First-principles data

[DFT-HSE06] (100) SrYSe2F surface (P4/nmm), 8.1 Å thin film (remark: doubtful: it includes the strain energy of another functional's geometry): specific surface energy = 0.64 J/m2
[DFT-HSE06] FrICl2 (R-3m), (11-20) surface, 9.5 Å film: specific surface energy = 0.06 J/m2